- cubic boron nitride, defect pair of an O-on-N substitution and H at an interstitial site, charge +1, spin 1/2, about C3v symmetry, nucleus: O with 1 H at 1.14 Å and 3 B at 1.58 Å, part of the defect, 1.14 Å from the atom with the most spin: r2SCAN on HSE06 geometries (remark: this charge is never the stable one) ¹⁷O quadrupole coupling constant 2.21 MHz, spin density integrated over the atom's Voronoi cell 0.229 electrons
- bilayer of SnSSe (S-Sn-Se from the bottom) on GaSe midway between AbbA BcA and AbbA CaB stacking, sites lettered from the bottom, anions in capitals, strained to a common lattice: LDA (remark: not checked against measurements) E − E(AbbA BcA) 24.26 meV per unit cell, d_int (distance between the layers' facing atomic planes) 3.062 angstrom, dipole potential step (upper vacuum relative to lower vacuum) 173.1 mV
- amorphous InGaZnO4 (cooled at 270 K/ps), O atom (neighbours Ga at 1.81 Å (which has 4 O), In at 2.07 Å (5 O), In at 2.14 Å (4 O); 4.47 Å from the defect) at an O vacancy holding one H (charge 0; as H on metal; the missing O was bonded to 2 In and 1 Zn; nearest metals In at 2.0 Å, Zn at 2.1 Å, In at 2.6 Å, Ga at 3.2 Å and Ga at 3.3 Å): LAK on r2SCAN geometries (remark: a learned potential made the glass; it may ionize in a larger cell; this form is never the stable one in HSE06) s-projected atomic spin population (PAW sphere) 0.007 electrons, α minus β p-electron population in the atom's PAW sphere 0.036 electrons
- the gas-phase dissociative ionization e⁻ + Hf(OMe)4(SMe2) → Hf(OMe)3(SMe2)⁺ + OCH3 + 2 e⁻: PBE0-D3(BJ)//ωB97X-D3(BJ) (remark: not checked against measurements) 0 K thermochemical limit for the reaction 9.02 eV
- monoclinic hafnium(IV) oxide (No. 14), defect pair of a Ba-on-Hf substitution and F at an interstitial site, charge 0, spin 1/2, about C1 symmetry, nucleus: Hf with 7 O at 2.05 to 2.19 Å, 2.08 Å from the atom with the most spin: HSE06 (remark: a lower, rearranged state exists; the isotropic part lacks core polarization) smallest-magnitude principal value of the ¹⁷⁷Hf hyperfine tensor -23.8 MHz, ¹⁷⁷Hf A-tensor eigenvalue of intermediate magnitude -25.2 MHz, principal component of A(¹⁷⁷Hf) with the largest absolute value -26.2 MHz
- bare anatase TiO2(101), C atom (in C6H14N; bonded to H, N and 2 C; C-N 1.47 Å, C-C 1.53 to 1.54 Å) of the adsorbed product of the step SiH3* → SiH2* + H* (earlier: SiH3(NiPr2) dissociates at its bond to NiPr2), coverage 0.86 per nm²: PBEsol ΔSCF on r2SCAN+rVV10 geometries (remark: not checked against measurements; the product may have lower forms) core-level C 1s binding-energy shift (relative to C bonded to H, N and 2 C in gaseous SiH3(NiPr2)) -0.61 eV
- tetragonal strontium titanium trioxide, defect pair of an Al-on-Ti substitution and an O monovacancy, charge +2, spin 1/2, on the O site with 4 Sr and 2 Ti at a mean 2.49 Å, about C1 symmetry, nucleus: Sr with 11 O at 2.63 to 2.88 Å, 2.78 Å from the atom with the most spin, mean of 2 alike: HSE06 (remark: some of the distortion may be the host's own; the isotropic part lacks core polarization) ⁸⁷Sr Fermi contact constant a 0.97 MHz, dipolar hyperfine coupling constant T of ⁸⁷Sr (A∥ = a_iso + 2T) -0.34 MHz
- elemental rhodium (Rh) (No. 225), Ti_Rh + O_i defect complex, 108-site supercell: r2SCAN (remark: not checked against measurements; the interaction reaches far, so further shells and periodic images may matter; only an order of magnitude, with no vibrational entropy) log₁₀ Keq for the pairing reaction X + Y ⇌ XY at 100 °C (dilute limit, concentrations normalized per host atom) 11.8, log₁₀ Keq for the pairing reaction X + Y ⇌ XY at 400 °C (dilute limit, concentrations normalized per host atom) 6.8
- Si-terminated hexagonal MoSi₂(101̄1) with one Mo atom 4.6 Å below the surface replaced by Nb: rev-vdW-DF2 (remark: this method missed its lab check on pure metals) energy to replace one molybdenum atom with niobium using the elemental solids as reservoirs -0.19 eV
- amorphous In-Ga oxide (In:Ga = 2:1), Ga atom (bonded to 5 O; 3.04 Å from the defect) at an O vacancy holding one H (charge -1; as H on metal; the missing O was bonded to 1 In and 2 Ga; nearest metals In at 1.5 Å, Ga at 2.1 Å, Ga at 2.1 Å, In at 3.2 Å and Ga at 3.4 Å): HSE06 on r2SCAN geometries (remark: such values missed their lab check; a learned potential made the glass; the structure isn't a minimum in HSE06; it may ionize in a larger cell; metals trap two of the electrons, and in HSE06 such forms are almost never as stable as charge +1) ⁷¹Ga NMR quadrupolar coupling parameter C_Q 14.8 MHz
- transition state for the gas-phase protolysis reaction WBr₄F + HF → WBr₃F₂ + HBr, doublet path: ωB97X-D3(BJ) magnitude of ν_imag 638 cm^-1, Σq_Hirshfeld (atoms of reactant 1) 0.07 e, net spin population on the first reactant fragment 0.96
- amorphous multicomponent oxide with In, Ga and Zn cations in a mole ratio of 1:1:2, O atom (bonded to 2 In, 1 Ga and 1 Zn; 3.97 Å from the defect) at interstitial H (charge +1; as a hydroxyl; nearest metals Zn at 2.3 Å, Zn at 2.4 Å, Ga at 2.8 Å, Zn at 3.1 Å and Ga at 3.2 Å): LAK on r2SCAN geometries (remark: such values missed their lab check; a learned potential made the glass) ¹⁷O C_Q -1.94 MHz